DFT results

Within r2SCAN+U+rVV10, Mn7Sb10O18Br8 (P-1) is found to have a bulk modulus of 29 GPa.
Within r2SCAN, Pb2Pd4Sr (I4/mcm) is found to have a bulk modulus of 95 GPa.
SnCo3Ti2 (P-3m1) was studied in r2SCAN, where its bulk modulus equals 168 GPa.
Within r2SCAN, Cu4CaSi3 (P4/mmm) is found to have a bulk modulus of 111 GPa.
Within r2SCAN, LiSbTeO6 (P-31c) is found to have a bulk modulus of 73 GPa.
Within r2SCAN, Ru3V2Mg (P-3m1) is found to have a bulk modulus of 230 GPa.
Within r2SCAN+D4, SiSe (Cmc21) is found to have a bulk modulus of 28 GPa.
As2Te2Se (R-3m) was studied in r2SCAN+rVV10, where its bulk modulus equals 36 GPa.
In7PtAs8S32 (C2) was studied in r2SCAN+rVV10, where its bulk modulus equals 23 GPa.
Within r2SCAN+rVV10, MoCd7Sn8Sb8As8 (P1) is found to have a bulk modulus of 51 GPa.
Within r2SCAN, Zn2Pd3Pr (P6/mmm) is found to have a bulk modulus of 125 GPa.
Within r2SCAN, Ti4FeS8 (C2/m) is found to have a bulk modulus of 60 GPa.